Simulation summary

Formula & Space group & System & Method & Result & observed \\
\hline
BaSi$_{2}$ & P2$_{1}$/m & - & LAK & density 3.27 g/cm³; energy above competing phases 74 meV/atom & BaSi2 (orthorhombic BaSi2 type, Pnma): density 3.68 g/cm³ \\
YBa$_{5}$O$_{6}$ & C2/m & - & r2SCAN & density 6.16 g/cm³; energy above competing phases 33 meV/atom; cohesive energy 5.47 eV/atom; states at Fermi level 0.16 per eV per atom & - \\
Bi$_{3}$Cu$_{3}$Ni$_{2}$ & P4/mmm & - & r2SCAN+rVV10 & density 10.29 g/cm³; energy above competing phases 234 meV/atom; cohesive energy 3.50 eV/atom; states at Fermi level 0.56 per eV per atom & - \\
Ta4Ni3PtB4 & Pm & - & r2SCAN & density 13.92 g/cm³; energy above competing phases 58 meV/atom; cohesive energy 7.01 eV/atom; states at Fermi level 0.09 per eV per atom & - \\
ZnO & Cmmm & - & r2SCAN & density 6.35 g/cm³; energy above competing phases 149 meV/atom; cohesive energy 3.62 eV/atom & ZnO (P63mc): density 5.606 g/cm³ (bulk), cohesive energy 173.8 kcal/mol \\
Ba$_{2}$Sb$_{2}$O$_{5}$ & Pnma & - & r2SCAN & density 5.28 g/cm³; energy above competing phases -38 meV/atom; cohesive energy 4.87 eV/atom & - \\
Mo$_{2}$AlBa$_{4}$LiO$_{12}$ & Fd-3m & - & r2SCAN & density 6.22 g/cm³; energy above competing phases 12 meV/atom; cohesive energy 5.76 eV/atom & - \\
As$_{5}$F$_{3}$ & P-3 & - & r2SCAN+rVV10 & density 3.80 g/cm³; energy above competing phases 41 meV/atom; cohesive energy 3.35 eV/atom & - \\
Al$_{2}$Ge & Cmcm & - & r2SCAN & density 3.60 g/cm³; energy above competing phases 82 meV/atom; cohesive energy 3.61 eV/atom; states at Fermi level 0.33 per eV per atom & - \\
Be$_{4}$W$_{5}$B$_{4}$ & I4/mmm & - & r2SCAN & density 12.78 g/cm³; cohesive energy 6.31 eV/atom; states at Fermi level 0.308 per eV per atom & - \\
PtLi$_{2}$TeSe$_{5}$ & P-1 & without spin polarization & r2SCAN & density 6.10 g/cm³; cohesive energy 3.23 eV/atom; states at Fermi level 0.026 per eV per atom & - \\
AgGaNb2S5 & Pmn21 & - & r2SCAN+rVV10 & density 5.11 g/cm³; energy above competing phases 38 meV/atom & - \\